DFT results

## C diffusion along the Σ9 (111)/(-1-15)[1-10] asymmetric tilt grain boundary in fcc Cu
DFT (r2SCAN) results
remark: this method missed its lab check
energy of the substitutional C above the most stable state of C there: 0.67 eV

## interphase-boundary diffusion of C along coincidence-matched Mo(110)/Ti-terminated TiN(111), 14:13 coincidence cell, rotation angle 0.8°, TiN strained by 0.2% and -2.7%
DFT (PBEsol) results
remark: the same calculation in r2SCAN missed its lab check; an idealized interface
energy of the substitutional C above the most stable state of C there: 2.87 eV
energy of the interstitial C above the most stable state of C there: 0.00 eV

## C diffusion along the coincidence interface of Rh(111) with bcc Ta(110), matched at 6:5 surface cells, rotated by 19.5°, Ta strained by -0.4% and -2.4%
DFT (PBEsol) results
remark: the same calculation in r2SCAN missed its lab check; an idealized interface; metastable, as the host can rebuild around the defect
energy of the substitutional C above the most stable state of C there: 1.90 eV